Calculated properties

When a Ga atom (neighbours O at 1.79, 1.82, 1.89 and 1.90 Å; nearest metal Ga at 2.89 Å; 4.61 Å from the defect) at an O vacancy holding two H (charge +1; as H2; the missing O was bonded to 3 Ga; nearest metals Ga at 1.7 Å, Ga at 2.6 Å, Ga at 2.8 Å, Ga at 2.9 Å and Ga at 3.4 Å) in amorphous GaZnO_x (Ga/Zn = 5/1) is calculated with HSE06 on r²SCAN geometries (remark: a learned potential made the glass; this form is never the stable one in HSE06), the s-like net spin within the atom's PAW radius is 0.001 electrons, the on-site p spin magnetisation within the PAW radius is 0.001 electrons and the net spin of d character in the atom's projector augmented-wave sphere is 0.000 electrons. We ran r2SCAN on an O atom (neighbours Ga at 1.93 Å (which has 5 O), Ga at 1.96 Å (3 O), In at 2.19 Å (5 O); 2.74 Å from the defect) at an O vacancy holding two H (charge +1; as H2; the missing O was bonded to 3 Ga; nearest metals Ga at 1.9 Å, Ga at 2.4 Å, Ga at 2.8 Å, Ga at 3.0 Å and Ga at 3.2 Å) in In-Ga-Zn oxide (amorphous, 1:4:1 metal atomic ratio) (remark: a learned potential made the glass; this form is never the stable one in HSE06) and found that its s-like net spin within the atom's PAW radius is 0.007 electrons and its on-site p spin magnetisation within the PAW radius is 0.047 electrons. When an In atom (neighbours O at 2.09, 2.09, 2.11, 2.18 and 2.24 Å; nearest metal In at 3.10 Å; 7.96 Å from the defect) at an O vacancy holding one H (charge 0; as H on metal; the missing O was bonded to 2 In, 1 Ga and 1 Zn; nearest metals Ga at 1.8 Å, Zn at 1.8 Å, In at 2.3 Å, In at 3.5 Å and In at 3.6 Å) in amorphous InGaZnO4 cooled from the melt at 270 K/ps is calculated with r2SCAN (remark: a learned potential made the glass; this form is never the stable one in HSE06), the s-like net spin within the atom's PAW radius is 0.001 electrons, the on-site p spin magnetisation within the PAW radius is 0.002 electrons and the net spin of d character in the atom's projector augmented-wave sphere is 0.001 electrons. When an O atom (neighbours Ga at 1.78 Å (which has 3 O), Zn at 1.90 Å (4 O), Zn at 1.97 Å (5 O); 2.91 Å from the defect) at an O vacancy (charge +1; the missing O was bonded to 1 Ga and 3 Zn; nearest metals Ga at 1.8 Å, Zn at 1.9 Å, Zn at 2.1 Å, Zn at 2.6 Å and Zn at 3.3 Å) in amorphous In-Ga-Zn oxide (In:Ga:Zn = 1:3:6) is calculated with r2SCAN (remark: a learned potential made the glass; this form is never the stable one in HSE06), the s-like net spin within the atom's PAW radius is 0.004 electrons and the on-site p spin magnetisation within the PAW radius is 0.078 electrons. When an O atom (neighbours Ga at 1.90 Å (which has 5 O), Ga at 1.91 Å (5 O), Ga at 1.92 Å (4 O), Ga at 2.35 Å (6 O); 2.89 Å from the defect) at an O vacancy (charge +1; the missing O was bonded to 3 Ga; nearest metals Ga at 1.7 Å, Ga at 1.9 Å, Ga at 2.0 Å, Ga at 3.1 Å and Ga at 3.4 Å) in amorphous Ga2O3 is calculated with LAK on r²SCAN geometries (remark: a learned potential made the glass; this form is never the stable one in HSE06), the s-like net spin within the atom's PAW radius is 0.005 electrons and the on-site p spin magnetisation within the PAW radius is 0.050 electrons. We ran LAK on r²SCAN geometries on an O atom (neighbours Ga at 1.84 Å (which has 4 O), Ga at 1.88 Å (3 O), Zn at 1.99 Å (4 O); 2.9 Å from the defect) at an O vacancy (charge +1; the missing O was bonded to 2 Ga and 1 Zn; nearest metals Ga at 1.7 Å, Ga at 2.2 Å, Ga at 3.1 Å, Zn at 3.3 Å and Zn at 3.4 Å) in amorphous In-Ga-Zn oxide (In:Ga:Zn = 1:1:2) (remark: a learned potential made the glass; this form is never the stable one in HSE06) and found that its s-like net spin within the atom's PAW radius is 0.011 electrons and its on-site p spin magnetisation within the PAW radius is 0.059 electrons. When an O atom (neighbours Ga at 1.81 Å (which has 4 O), Ga at 1.81 Å (3 O), Zn at 1.97 Å (4 O); 3.06 Å from the defect) at an O vacancy holding one H (charge 0; as H on metal; the missing O was bonded to 2 Ga and 1 Zn; nearest metals Ga at 1.8 Å, Ga at 1.9 Å, Zn at 2.6 Å, Ga at 3.5 Å and Zn at 3.6 Å) in amorphous In-Ga-Zn oxide (In:Ga:Zn = 1:3:2) is calculated with r2SCAN (remark: a learned potential made the glass; this form is never the stable one in HSE06), the s-like net spin within the atom's PAW radius is 0.008 electrons and the on-site p spin magnetisation within the PAW radius is 0.062 electrons. We ran HSE06 on r²SCAN geometries on an H atom (neighbours Zn at 1.59 Å (which has 3 O), Zn at 1.72 Å (3 O); nearest O at 2.45 and 2.66 Å) at interstitial H (charge 0; as H on metal; nearest metals Zn at 1.6 Å, Zn at 1.7 Å, Zn at 2.6 Å, Zn at 2.7 Å and Ga at 3.3 Å) in amorphous Ga-Zn oxide (Ga:Zn = 1:5) (remark: a learned potential made the glass; the structure isn't a minimum in HSE06; this form is never the stable one in HSE06) and found that its s-like net spin within the atom's PAW radius is 0.132 electrons. We ran r2SCAN on an In atom (neighbours O at 2.06, 2.10, 2.11, 2.12 and 2.17 Å; nearest metal Zn at 3.05 Å; 4.15 Å from the defect) at an O vacancy holding two H (charge +1; as two H on metals; the missing O was bonded to 3 In and 1 Zn; nearest metals In at 2.2 Å, In at 2.2 Å, In at 2.5 Å, Zn at 2.6 Å and In at 3.3 Å) in amorphous In-Zn oxide (In:Zn = 2:1) (remark: a learned potential made the glass; the structure isn't a minimum in HSE06; this form is never the stable one in HSE06) and found that its s-like net spin within the atom's PAW radius is -0.002 electrons, its on-site p spin magnetisation within the PAW radius is -0.001 electrons and its net spin of d character in the atom's projector augmented-wave sphere is 0.002 electrons. When a Ga atom (neighbours O at 1.88, 1.88 and 1.88 Å; nearest metal Ga at 3.01 Å; 2.19 Å from the defect) with the most spin in its sphere at an O vacancy (charge +1; the missing O was bonded to 2 Ga and 1 Zn; nearest metals Ga at 1.8 Å, Zn at 2.1 Å, Ga at 2.2 Å, Zn at 2.8 Å and Ga at 3.2 Å) in In-Ga-Zn oxide (amorphous, 2:3:1 metal atomic ratio) is calculated with r2SCAN (remark: a learned potential made the glass; it may ionize in a larger cell; this form is never the stable one in HSE06), the s-like net spin within the atom's PAW radius is 0.134 electrons, the on-site p spin magnetisation within the PAW radius is 0.092 electrons and the net spin of d character in the atom's projector augmented-wave sphere is 0.005 electrons. We ran r2SCAN on a Zn atom (neighbours O at 1.97, 1.98, 2.01, 2.15 and 2.36 Å; nearest metal Zn at 2.76 Å; 4.82 Å from the defect) at interstitial H (charge 0; as a hydroxyl; nearest metals Ga at 2.4 Å, Zn at 2.5 Å, Ga at 2.6 Å, Zn at 2.7 Å and Zn at 2.8 Å) in amorphous GaZnO_x (Ga/Zn = 1/2) (remark: a learned potential made the glass; this form is never the stable one in HSE06) and found that its s-like net spin within the atom's PAW radius is 0.003 electrons, its on-site p spin magnetisation within the PAW radius is 0.002 electrons and its net spin of d character in the atom's projector augmented-wave sphere is 0.001 electrons. We ran r2SCAN on a Ga atom (neighbours O at 1.82, 1.86 and 1.96 Å; nearest metal In at 2.84 Å; 2.68 Å from the defect) with the most spin in its sphere at an O vacancy holding one H (charge 0; as H on metal; the missing O was bonded to 2 In and 1 Ga; nearest metals In at 1.9 Å, In at 2.0 Å, Ga at 2.7 Å, In at 3.4 Å and In at 3.6 Å) in amorphous InGaO_x (In/Ga = 2/1) (remark: a learned potential made the glass; it may ionize in a larger cell; this form is never the stable one in HSE06) and found that its s-like net spin within the atom's PAW radius is 0.114 electrons, its on-site p spin magnetisation within the PAW radius is 0.124 electrons and its net spin of d character in the atom's projector augmented-wave sphere is 0.008 electrons. We ran HSE06 on r²SCAN geometries on a Zn atom (neighbours O at 1.94, 1.95 and 2.06 Å; nearest metal Zn at 2.85 Å; 1.8 Å from the defect) at an O vacancy (charge +1; the missing O was bonded to 1 In, 1 Ga and 2 Zn; nearest metals Ga at 1.7 Å, Zn at 1.8 Å, Zn at 2.0 Å, In at 2.6 Å and Zn at 3.3 Å) in amorphous In-Ga-Zn oxide (In:Ga:Zn = 5:1:6) (remark: a learned potential made the glass; this form is never the stable one in HSE06) and found that its s-like net spin within the atom's PAW radius is 0.027 electrons, its on-site p spin magnetisation within the PAW radius is 0.037 electrons and its net spin of d character in the atom's projector augmented-wave sphere is 0.009 electrons. When an In atom (neighbours O at 2.05, 2.12, 2.16, 2.19 and 2.23 Å; H at 2.02 Å; nearest metal Zn at 3.01 Å; 2.02 Å from the defect) at interstitial H (charge 0; as H on metal; nearest metals Zn at 1.8 Å, Zn at 1.9 Å, In at 2.0 Å, Zn at 2.4 Å and Ga at 3.2 Å) in In-Ga-Zn oxide (amorphous, 2:1:1 metal atomic ratio) is calculated with r2SCAN (remark: a learned potential made the glass; this form is never the stable one in HSE06), the s-like net spin within the atom's PAW radius is -0.005 electrons, the on-site p spin magnetisation within the PAW radius is 0.002 electrons and the net spin of d character in the atom's projector augmented-wave sphere is 0.016 electrons. When a Zn atom (neighbours O at 1.90, 1.94 and 1.99 Å; nearest metal Zn at 2.91 Å; 1.95 Å from the defect) at an O vacancy holding one H (charge 0; as H on metal; the missing O was bonded to 2 In, 1 Ga and 1 Zn; nearest metals In at 1.7 Å, Zn at 1.9 Å, Ga at 2.5 Å, In at 2.7 Å and Zn at 3.9 Å) in amorphous In-Ga-Zn oxide (In:Ga:Zn = 1:2:1) is calculated with LAK on r²SCAN geometries (remark: a learned potential made the glass; this form is never the stable one in HSE06), the s-like net spin within the atom's PAW radius is 0.042 electrons, the on-site p spin magnetisation within the PAW radius is 0.047 electrons and the net spin of d character in the atom's projector augmented-wave sphere is 0.008 electrons. We ran LAK on r²SCAN geometries on an O atom (neighbours Ga at 1.87 Å (which has 3 O), Ga at 1.88 Å (5 O), Ga at 1.94 Å (5 O); 3.18 Å from the defect) at an O vacancy (charge +1; the missing O was bonded to 1 In and 3 Ga; nearest metals Ga at 1.9 Å, Ga at 2.2 Å, Ga at 2.3 Å, In at 2.5 Å and Ga at 3.4 Å) in amorphous InGaO_x (In/Ga = 1/5) (remark: a learned potential made the glass; this form is never the stable one in HSE06) and found that its s-like net spin within the atom's PAW radius is 0.008 electrons and its on-site p spin magnetisation within the PAW radius is 0.042 electrons.